r2SCAN+SOC run on CuCdOS (P4/nmm), (100) biaxial strain, ε = +0.75% finished: density of electronic states g(E) within roughly 0.2 eV on either side of the Fermi level = 0.243 states/eV per atom, energy difference ΔE with respect to the unstrained lattice = 0.476 meV/atom, mean biaxial stress (tension positive) = 0.729 GPa
hybrid DFT (HSE06) run on RuTiSc (P-62m) finished: density of electronic states g(E) within roughly 0.2 eV on either side of the Fermi level = 0.824 states/eV per atom, shear modulus (VRH average) = 25.75 GPa, modulus of elasticity (Hill average) = 72.58 GPa, C11 = 174.6 GPa, C12 = 134.9 GPa, C13 = 108.4 GPa
DFT-PBEsol run on calcium diazenide (I4/mmm), at the lattice parameters of SrN2 finished: density of electronic states g(E) within roughly 0.2 eV on either side of the Fermi level = 0.499 states/eV per atom, Fermi-surface average of vF = 4.937 10⁵ m/s, free-carrier plasma energy averaged over all directions = 4.883 eV, intraband plasma frequency ωp (E ∥ ab) = 4.039 eV, ħω_p,c = 6.238 eV, ρ0λ averaged over transport directions = 11.33 10⁻¹⁶ Ω m²
DFT (LDA) run on Zr2SSe2Te (P3m1) finished: density of electronic states g(E) within roughly 0.2 eV on either side of the Fermi level = 0.238 states/eV per atom
optB86b-vdW run on SrBiAs (Cmcm) finished: density of electronic states g(E) within roughly 0.2 eV on either side of the Fermi level = 0.372 states/eV per atom
DFT-PBEsol run on InPt7 (Fm-3m) (remark: doubtful) finished: density of electronic states g(E) within roughly 0.2 eV on either side of the Fermi level = 1.103 states/eV per atom
DFT-PBEsol run on Ni3PtSe6 (R3) finished: density of electronic states g(E) within roughly 0.2 eV on either side of the Fermi level = 0.534 states/eV per atom, shear modulus (VRH average) = 35.80 GPa, modulus of elasticity (Hill average) = 97.33 GPa, C11 = 178.8 GPa, C12 = 90.57 GPa, C13 = 97.38 GPa
rSCAN run on Pt3Hf (Pm-3m), at the lattice parameters of VPt3 finished: density of electronic states g(E) within roughly 0.2 eV on either side of the Fermi level = 0.083 states/eV per atom
rMS-RPBEl run on AuRh2Co (I-4m2) finished: density of electronic states g(E) within roughly 0.2 eV on either side of the Fermi level = 1.456 states/eV per atom, Fermi-surface average of vF = 2.251 10⁵ m/s, spin polarization around the Fermi energy = -45.17 %, maximum local spin moment = 2.151 μ_B
hybrid DFT (HSE06) run on PtLa2Ba (R3m), at the lattice parameters of BaLa2Co finished: density of electronic states g(E) within roughly 0.2 eV on either side of the Fermi level = 1.044 states/eV per atom, Fermi-surface average of vF = 2.120 10⁵ m/s
hybrid DFT (HSE06) run on rutile tungsten dioxide (P42/mnm), (100) biaxial strain, ε = +0.5% finished: density of electronic states g(E) within roughly 0.2 eV on either side of the Fermi level = 0.223 states/eV per atom
r2SCAN+D4 run on In3SbP2As2 (Amm2) finished: density of electronic states g(E) within roughly 0.2 eV on either side of the Fermi level = 0.226 states/eV per atom
DFT-PBEsol run on L12 Ir3Nb, uniaxial strain ε = +2% along [111] finished: density of electronic states g(E) within roughly 0.2 eV on either side of the Fermi level = 0.405 states/eV per atom, Fermi-surface average of vF = 5.999 10⁵ m/s, energy difference ΔE with respect to the unstrained lattice = 11.24 meV/atom, uniaxial normal stress (compression negative) = 12.12 GPa
DFT (r2SCAN) run on In3CuIrTi3 (P-6) finished: density of electronic states g(E) within roughly 0.2 eV on either side of the Fermi level = 0.743 states/eV per atom
r2SCAN+SOC run on Zr2BC (Amm2) finished: density of electronic states g(E) within roughly 0.2 eV on either side of the Fermi level = 0.380 states/eV per atom, Fermi-surface average of vF = 4.574 10⁵ m/s
DFT (r2SCAN) run on AgZr4 (I4/mmm) finished: density of electronic states g(E) within roughly 0.2 eV on either side of the Fermi level = 0.889 states/eV per atom, free-carrier plasma energy averaged over all directions = 3.293 eV, intraband plasma frequency ωp (E ∥ ab) = 3.470 eV, ħω_p,c = 2.908 eV, ρ0λ averaged over transport directions = 17.83 10⁻¹⁶ Ω m², basal-plane ρλ = 15.76 10⁻¹⁶ Ω m²
WC run on AgTaHf (P4/nmm) finished: density of electronic states g(E) within roughly 0.2 eV on either side of the Fermi level = 0.835 states/eV per atom
rSCAN run on W3Si4 (I4/mmm), +1.12% shear strain between [110] and [001] finished: density of electronic states g(E) within roughly 0.2 eV on either side of the Fermi level = 0.176 states/eV per atom
r2SCAN+SOC run on Ir5Ru (Cmmm) finished: density of electronic states g(E) within roughly 0.2 eV on either side of the Fermi level = 0.852 states/eV per atom
r2SCAN+SOC run on Ag2ZnSc (P4mm), at the lattice parameters of ScAuAg2 finished: density of electronic states g(E) within roughly 0.2 eV on either side of the Fermi level = 0.584 states/eV per atom, Fermi-surface average of vF = 4.367 10⁵ m/s
HISS+SOC run on SnLaC (P4/nmm) finished: density of electronic states g(E) within roughly 0.2 eV on either side of the Fermi level = 0.387 states/eV per atom
DFT-PBEsol run on RuAl (P42/mmc) finished: density of electronic states g(E) within roughly 0.2 eV on either side of the Fermi level = 1.071 states/eV per atom
DFT (LDA) run on LiCa2SrN (P4/mmm) finished: density of electronic states g(E) within roughly 0.2 eV on either side of the Fermi level = 0.732 states/eV per atom, free-carrier plasma energy averaged over all directions = 3.231 eV, intraband plasma frequency ωp (E ∥ ab) = 3.164 eV, ħω_p,c = 3.361 eV, ρ0λ averaged over transport directions = 18.97 10⁻¹⁶ Ω m², basal-plane ρλ = 20.21 10⁻¹⁶ Ω m²
hybrid DFT (HSE06) run on HgCuZr2 (P4/mmm) finished: density of electronic states g(E) within roughly 0.2 eV on either side of the Fermi level = 0.812 states/eV per atom, Fermi-surface average of vF = 4.682 10⁵ m/s, shear modulus (VRH average) = 31.82 GPa, modulus of elasticity (Hill average) = 87.05 GPa, C11 = 128.1 GPa, C12 = 95.59 GPa